[r²SCAN] monoclinic Sc2Mn2GeSiC in Cm, (001) facet, top layer Si, then Sc: electron work function = 4.4 eV
[r2SCAN+U] monoclinic CaCrF5 (calcium chromium fluoride) in C2/c, neutral fluorine vacancy defect, site 8f at 0.23 0.02 0.62, F-rich: change in total magnetic moment = 1 μB
[r²SCAN] L12 ZrPt3 in Pm-3m, neutral platinum vacancy defect, Pt-rich: formation energy E_f = 2.2 eV
[DD-RSH-CAM] cubic In3AlP4 (indium aluminum phosphide) in P-43m, interstitial hydrogen: trap level E_t − E_v (+/-) = 1.43 eV, trap depth E_c − E_t (+/-) = 0.65 eV
[HSE06] orthorhombic SrB2O4 (strontium metaborate) in Pbcn, fluorine on the oxygen site, site 8d at 0.09 0.24 0.59: trap level E_t − E_v (+/-) = 4.90 eV, trap depth E_c − E_t (+/-) = 1.93 eV
[r2SCAN+rVV10] tetragonal Ga2AlSb3 (gallium aluminum antimonide) in I-4m2, neutral aluminum vacancy defect, Al-rich: defect formation energy (no ionic relaxation) = 3.09 eV
[r2SCAN+rVV10] orthorhombic CrSeI in Cmcm: shortest Cr–Se distance = 2.53 Å, shortest Cr–I distance = 2.72 Å
[HSE06] rhombohedral Ba4Nb2TeO12 in R3m, interstitial hydrogen: trap level E_t − E_v (+/-) = 2.60 eV, trap depth E_c − E_t (+/-) = 1.83 eV
[r2SCAN+U] monoclinic Mg2NiO3 (magnesium nickel oxide) in C2/m: shortest Mg–O distance = 2.09 Å, shortest Ni–O distance = 2.11 Å
[r2SCAN+rVV10] rhombohedral Cd5TeS4 in R3m, (11-20) facet, top layer Cd5TeS4, then Cd5TeS4, from the bulk band edges: electron affinity χ = 4.9 eV
[HSE06] trigonal Mg2VO3 (magnesium vanadium oxide) in P-3m1, (10-10) facet, top layer MgO, then VO, from the bulk band edges: IP = 4.5 eV
[HSE06] M'-type ytterbium orthotantalate, (11-1) facet, top layer O, then 2 O, from the bulk band edges: electron affinity χ = 3.7 eV
[r2SCAN+rVV10] cubic BaTe (barium monotelluride) in Pm-3m, (110) facet, top layer BaTe, then BaTe: vertical relaxation of surface barium (negative towards the centre of the slab) = -0.12 Å, vertical relaxation of surface tellurium (negative towards the centre of the slab) = 0.01 Å
[r²SCAN] trigonal Ti8Al4CN3 in P-3m1, (10-11) facet, top layer Al, then Ti, Ti, Al, N and Ti: electron work function = 4.0 eV
[r2SCAN with HSE06 band edges] hexagonal KAg5S3 (potassium silver sulfide) in P-62c, interstitial hydrogen, in the growth that favours it most: midgap formation energy = 1.04 eV
[r²SCAN] orthorhombic Ba3Nb16O23 (barium niobium oxide) in Cmmm, neutral barium vacancy defect, site 2a at 0 0 0, Ba-rich: formation energy E_f = 4.4 eV